Calculated properties

Q: What does LAK on r²SCAN geometries give for a Ga atom (bonded to 5 O; 3.82 Å from the defect) at interstitial H (charge -1; as H on metal; nearest metals Ga at 1.6 Å, Ga at 2.5 Å, Ga at 3.0 Å, Ga at 3.2 Å and Ga at 3.3 Å) in amorphous Ga2O3 (remark: such values missed their lab check; a learned potential made the glass; usually not the lowest form at this charge; includes a lasting rearrangement of the glass)?
A: The quadrupole coupling C_Q of ⁷¹Ga is 11.5 MHz.

Q: What does HISS give for the complex formed by a Ga vacancy and antisite Zn on the Ga sublattice in monoclinic IGZO (InGaZnO4) [P2/m] (with its cations ordered, net spin 4 μB at charge +2 and 3 μB at charge +1) (remark: the same atoms are lower as another defect; this method missed its lab check)?
A: The transition level above valence band (+2/+1) is 0.68 eV and the transition level below conduction band (+2/+1) is 3.37 eV.

Q: What does r²SCAN-D4/SMD//B3LYP-D4 give for the InCl2(H2O)-PH2 + Br2 reaction in water (In–P bond oxidation, cluster model of InP) (3 further explicit waters, etchant at 1 mol/L, an alternative to the lowest path found, multistep oxidation) (remark: this method missed its lab check; rough, as a constrained structure stands in for a saddle; the metal has fewer neighbors than in many solids, so may react far more easily than its film; the metal may hold too few waters; ωB97M-V's barriers on metals are below measured ones)?
A: The Gibbs energy barrier at 25 °C (largest rise from the reactants or any minimum reached first) is 22.9 kJ/mol.

Task: estimate the DFT (r2SCAN) result for an O atom (bonded to 2 In and 1 Zn at 1.98 to 2.16 Å) in amorphous oxide of In and Zn in the atomic ratio 2:1 (defect-free, quenched sample 4) (remark: such values missed their lab check; a learned potential made the glass).
Answer: quadrupole coupling C_Q of ¹⁷O 5.40 MHz and field-gradient asymmetry η 0.40

Task: estimate the PBEsol ΔSCF on HSE06 geometries result for an O atom (bonded to 2 Si at 1.64 to 1.65 Å with an angle of 141°; 2.0 Å from the defect's centre; at the Si/SiO2 interface at the channel's lower face) at a Si dangling bond (backed by two Si and one O) with added F (charge 0; 0.2 Å into the amorphous SiO2 from the Si/SiO2 interface at the channel's lower face) in a stack of La-doped HfO2/SiO2 on Si(001) (remark: atoms' shifts narrowly missed their lab check; one small model of the interface).
Answer: core-level O 1s binding-energy shift (relative to the same atom without the defect) 0.14 eV, initial-state part of the O 1s shift (relative to the same atom without the defect) 0.11 eV and final-state (screening) part of the O 1s shift (relative to the same atom without the defect) 0.03 eV

Q: What does RPBE-D3//r²SCAN+rVV10 give for atomic N adsorbed on a free monolayer of MoSe2 (coverage 0.66 per nm²) (remark: not checked against measurements; at best metastable, as a reacted form is lower in r2SCAN+rVV10)?
A: The adsorption energy (negative if bound) is -1.84 eV and the adsorption energy (against half a free N2 molecule) is 3.22 eV.

Task: estimate the r²SCAN molecular dynamics result for the recoil ejection of N from the surface of clean Cu(110) surface after addition of 11.2 N/nm² (kick along the outward normal to the N atom, which has 4 N-Cu bonds to the surface and is outermost, 0.72 nm² cell at 0 K, one trajectory after a recoil of 6.331 eV).
Answer: kinetic energy of the N along the normal (at 5.9 fs) 5.40 eV, kinetic energy of the N along the normal (at 12.77 fs) 3.29 eV, kinetic energy of the N along the normal (at 20.36 fs) 1.68 eV, kinetic energy of the N along the normal (at 33.13 fs) 0.99 eV, kinetic energy of the N along the normal (at 48.68 fs) 0.73 eV and kinetic energy of the N along the normal (at 65.52 fs) 0.61 eV

Q: What does DFT (r2SCAN) give for an extra N atom in amorphous Ru72B28 (in one cell, at the highest saddle of the easiest endless path, with nearby atoms Ru 1.88, Ru 1.90, Ru 1.93, Ru 1.97, Ru 2.32 Å away, without zero-point energy) (remark: not checked against measurements; for H in metallic glasses such barriers are mostly above the measured ones; a learned potential made the glass)?
A: The activation energy of permeation (per atom, from N2 gas) is 2.06 eV and the activation energy of diffusion is 1.70 eV.

Task: estimate the r²SCAN+rVV10 result for a loss peak (mostly the O-H stretch of weakly hydrogen-bonded OH bonded to Si; the higher in wavenumber of 2 such) in the infrared difference spectrum (after less before, reacting groups only, field normal to the surface, 20 cm-1 line width) of the step O-H* + Mo(NMe2)4 → O-Mo(NMe2)3* + HNMe2 on α-cristobalite SiO2(101) surface with 4.9 single silanol groups per nm² (1.6 nm² cell) (remark: such values missed their lab check in r2SCAN+rVV10; the product may have lower forms).
Answer: harmonic wavenumber 3773 cm-1

Q: What does DFT (r2SCAN) give for an Al vacancy near the interface of Si3N4 on the polar faces of Al0.25Ga0.75N (5.8 Å into the Al0.25Ga0.75N from interface 1, the metal face, (0001), of Al0.25Ga0.75N against Si3N4, at a site bonded to 4 N) (remark: one site in one model; not converged with the cell's size; the same calculation in HSE06 missed its lab check)?
A: The effective correlation energy U (charge -2) is 0.50 eV.

Q: What does DFT (r2SCAN) give for a Zn atom (bonded to 4 O; 3.80 Å from the defect) at an O vacancy with one H 3.5 Å away (charge -1; as H on metal; the missing O was bonded to 1 In and 2 Ga; the metals nearest to the vacant site are In at 1.5 Å, Ga at 1.7 Å, In at 2.6 Å, Ga at 2.9 Å and Ga at 3.2 Å) in a-InGaZnO (In:Ga:Zn = 1:2:1) (remark: such values missed their lab check; a learned potential made the glass; metals trap two of the electrons, and in HSE06 such forms are almost never as stable as charge +1)?
A: The quadrupole coupling C_Q of ⁶⁷Zn is -12.9 MHz and the field-gradient asymmetry η is 0.17.

Q: What does hybrid DFT (HSE06) give for O interstitial close to the Si(111)/SiO2 interface (2.5 Å into the Si from interface 2, bonded to 2 Si at charge 0, Fermi level at the VBM of Si, against O2 molecules) (remark: one site in one model; not checked against measurements)?
A: The formation energy (charge 0) is -2.79 eV.

Q: What does PBEsol ΔSCF on r²SCAN+rVV10 geometries give for a C atom (in C2H5Zn; bonded to 2 H, C and Zn) of the adsorbed product of the step O-H* + ZnEt2 → O-ZnEt* + C2H6 on hydroxylated monoclinic ZrO2(-111) slab carrying 2.3 terminal OH groups, 2.3 bridging OH groups and 2.3 H2O molecules per square nanometer of surface (coverage 0.75 per nm²) (remark: its lab check passed, but had no case like this; the product may have lower forms)?
A: The core-level C 1s binding energy (from the vacuum level of the adsorbate-free surface, calibrated to one measured line) is 288.62 eV.

Task: estimate the DFT (r2SCAN) result for Mg at the (11-24)[1-100] symmetric tilt grain boundary in hcp Ru (one solute atom per 0.65 nm²) (remark: this method missed its lab check).
Answer: segregation energy from a substitutional site in bulk Ru (negative if bound) (most stable site) -1.04 eV

Task: estimate the DFT (r2SCAN) result for H interstitial close to the Ge(001)/SiO2 interface (1.0 Å into the amorphous SiO2 from interface 2, bonded to 1 O at charge +1, bonded to 1 O at charge -1, Fermi level at the VBM of Ge, against H2 molecules) (remark: one site in one model; the H stays a proton, with its electrons on the stack's own atoms; not checked against measurements).
Answer: formation energy (charge 0) 0.65 eV

Task: estimate the r²SCAN+rVV10 result for a Cl atom (bonded to Hf, and to Ta of the surface) of intact adsorbed HfCl4 on a-Ta2O5 (4.7 OH/nm²) (coverage 0.79 per nm²) (remark: one small patch, and a learned potential made the glass; the surface is metastable, as it has a lower form).
Answer: bond length Cl-Hf 2.56 Å, bond length Cl-Ta (to the surface) 2.62 Å and height above the adsorbate-free surface's top heavy atom -0.8 Å

Q: What does DFT (r2SCAN) give for a C dangling bond (backed by three C, a C on a Si site of the top layer) with B in place of the C near the interface of SiO2 on the polar faces of 4H-SiC (model 4) (1.1 Å into the 4H-SiC from interface 1, the Si face, (0001), of 4H-SiC against SiO2) (remark: one site in one model; shallow levels aren't counted)?
A: The stable charge across the gap of 4H-SiC is 0.00 e.

Q: What does PBEsol at r²SCAN's lattice give for the complex formed by interstitial F and a P dopant on a N site in wurtzite gallium nitride [P63mc] (charge -1, Cs symmetry) (remark: the structure may be metastable in r2SCAN)?
A: The mean distance from F to 2 Ga neighbours (for the defect's F) is 1.962 Å.

Task: estimate the transition-state theory on RPBE//r²SCAN+rVV10 result for the etch step (*Ge)2GeI2 + HI(g) → (*Ge)GeI3 + *GeH (HI breaking the Ge-Ge back bond; once the site has reacted with 1 HI) on H-terminated Ge(100)-(2×1) (one H per dimer atom) (1.28 nm² cell) (remark: r2SCAN+rVV10 missed its lab check on barriers; a lower path may exist).
Answer: log10 of the rate of crossing the barrier in s⁻¹ (from the gas at 1 Torr, per free site, 25 °C) -23.3, log10 of the rate of crossing the barrier in s⁻¹ (from the gas at 1 Torr, per free site, 250 °C) -12.0 and log10 of the rate of crossing the barrier in s⁻¹ (from the gas at 1 Torr, per free site, 600 °C) -5.9

Task: estimate the ωB97X-D3(BJ) result for the gas-phase ligand exchange Al(CH3)2Cl + SiH(CH3)3 → AlH(CH3)2 + SiCl(CH3)3.
Answer: reaction entropy at 298 K and 1 bar -1.1 J/(mol K) and zero-point contribution to the reaction enthalpy -4.9 kJ/mol

Q: What does r²SCAN+rVV10 give for one O atom on free-standing graphene with a four-atom hole (one C and its three neighbours) (remark: r2SCAN+rVV10 missed the one such barrier measured; a lower site may be missing; the atom falls into the opening, which then holds it; leaving the opening costs more)?
A: The barrier to pass through the sheet from where it lands is 0.00 eV.

Task: estimate the transition-state theory with Eckart tunneling on r²SCAN-D4//ωB97X-D3(BJ) result for the metathesis reaction WH2F4 + AlH3 → WH3F3 + AlH2F in the gas phase (remark: not checked against measurements; in ωB97M-V at 300 °C it's limited by collisions, so only an upper bound; part of the path wasn't followed, so the barrier may be higher; overstated, as the saddle lies below the reactants; the pair may be trapped as a complex).
Answer: log10 of the rate constant in cm³ molecule⁻¹ s⁻¹ (100 °C, high-pressure limit) -9.4, log10 of the rate constant in cm³ molecule⁻¹ s⁻¹ (200 °C, high-pressure limit) -9.3, log10 of the rate constant in cm³ molecule⁻¹ s⁻¹ (300 °C, high-pressure limit) -9.3 and log10 of the rate constant in cm³ molecule⁻¹ s⁻¹ (400 °C, high-pressure limit) -9.5

Task: estimate the binary-encounter-Bethe (BEB) theory on G0W0 levels//ωB97X-D3(BJ) result for gaseous NI3 (name: nitrogen triiodide) (remark: not checked against measurements).
Answer: electron energy at the peak of the ionization cross section 56 eV

Q: What does LAK ΔSCF on r²SCAN geometries give for a Ga atom (neighbours O at 1.81, 1.87 and 1.89 Å; H at 1.61 Å; nearest metal Zn at 3.01 Å; 1.61 Å from the defect) at an O vacancy holding one H (charge +1; as H on metal; the missing O was bonded to 2 In, 1 Ga and 1 Zn; nearest metals Ga at 2.1 Å, In at 2.2 Å, Zn at 2.3 Å, In at 2.9 Å and Ga at 3.5 Å) in a-InGaZnO (In:Ga:Zn = 2:3:1) (remark: not checked against measurements; a learned potential made the glass; without the cell's charged background, about 0.2 eV higher per unit of positive charge)?
A: The core-level Ga 2p binding-energy shift (relative to its element's mean in the defect-free film) is -0.60 eV.

Q: What does optB88-vdW on rev-vdW-DF2 geometries give for an ordered monolayer of the silanetriol C11H27NO3Si (O-H* + R-Si(OH)3 → O-Si(OH)2R* + H2O, R = 11-aminoundecyl) on fully OH-capped 4H-SiC(0001) surface, one OH per topmost Si (3.49 molecules per nm², 2 per cell) (remark: not checked against measurements; on the hexagonally stacked one of this polytype's two terraces; the silanes aren't cross-linked)?
A: The reaction energy per molecule (from the uncoated surface and the gas, negative if favourable) is -1.81 eV.

Task: estimate the ωB97M-V/SMD//B3LYP-D4 result for the aqueous oxidation of the Si-Si bond of SiHF-Si on an edge of a ten-atom cage cut from silicon and capped with H, as on a (100) face (a cluster model of silicon) by ClO⁻ (3 further explicit waters, etchant at 1 mol/L, multistep oxidation) (remark: this method missed its lab check; only the oxidant's O transfer was searched, and its Cl transfer may be much faster).
Answer: Gibbs energy barrier at 25 °C (largest rise from the reactants or any minimum reached first) 36.7 kJ/mol, log10 of the Eyring rate per bond in s⁻¹ (25 °C, 1 mol/L of etchant) 6.4 and log10 of the second-order Eyring rate constant per bond in L mol⁻¹ s⁻¹ (25 °C, dilute limit) 6.4

Task: estimate the binary-encounter-Bethe (BEB) theory on G0W0 levels//ωB97X-D3(BJ) result for gaseous MgI2 (name: magnesium diiodide) (remark: this method missed its lab check).
Answer: peak total electron-impact ionization cross section 14.1 Å²

Q: What does ωB97M-V/SMD//B3LYP-D4 give for the first transition state for Si-O bond cleavage by F⁻ in the SiO2 cluster model Si(OSiH3)(OH)2-OSiH3 in water (2 further explicit waters, etchant at 1 mol/L, associative path; at this point: Si-F forms)?
A: The Si-O Wiberg bond order (bond to the leaving group) is 0.68, the intrinsic atomic orbital charge on the central Si is 1.90 e, the intrinsic atomic orbital charge on the leaving O is -1.02 e and the Si-F Wiberg bond order (forming bond) is 0.24.

Task: estimate the ωB97M-V/SMD//B3LYP-D4 result for the aqueous cleavage of the Sn-O bond of Sn(CH3)(OH)2-OSn(OH)2CH3 (a cluster model of a tin-oxo resist) by HF with H3O⁺ (3 further explicit waters, etchant at 1 mol/L, its parts already together, a path on which the metal first binds the new group) (remark: this method missed its lab check; includes the metal's uptake of water; the metal may hold too few waters; forms with a further bridge, which can be much lower, were left out).
Answer: electronic energy of the second transition state relative to the separated reactants (Sn-O breaks and H transfer) -136.5 kJ/mol and electronic energy of the product complex relative to the separated reactants -159.0 kJ/mol

Task: estimate the r²SCAN+rVV10 result for an O atom (bonded to H and C, and to Si of the surface; donating an H bond to N) of intact adsorbed EtOH on amorphous Si3N4 with 4.3 F and 4.3 NH per nm² (coverage 0.86 per nm²) (remark: one small patch, and a learned potential made the glass; the surface is metastable, as it has a lower form).
Answer: bond length O-H 0.99 Å, bond length O-C 1.46 Å, bond length O-Si (to the surface) 1.99 Å, hydrogen-bond length from H to its acceptor (donated to N) 1.84 Å and height above the adsorbate-free surface's top heavy atom 0.0 Å

Task: estimate the r²SCAN+rVV10 result for CoCp(CO)2 adsorbed on hydroxylated wurtzite ZnO(10-10), with 3.0 terminal OH, 3.0 bridging OH and 3.0 H2O per nm² (coverage 0.75 per nm², intact).
Answer: shortest nonbonded distance from adsorbate Co to surface H 2.39 Å, largest change in Co-C bond length on adsorption 0.036 Å and largest change in C-C bond length on adsorption -0.025 Å

Task: estimate the PBEsol on HSE06 geometries result for a La dopant on a Hf site in polar orthorhombic hafnium oxide [Pca21] (charge 0, spin 1/2, about C1 symmetry, nucleus: Hf with 7 O at 2.03 to 2.27 Å, 4.01 Å from the atom with the most spin) (remark: a lower, rearranged state exists; the electron may be partly the host's own; the isotropic part lacks core polarization).
Answer: isotropic ¹⁷⁷Hf hyperfine coupling a 6.70 MHz and axial ¹⁷⁷Hf hyperfine coupling b (A∥ = a + 2b) 5.18 MHz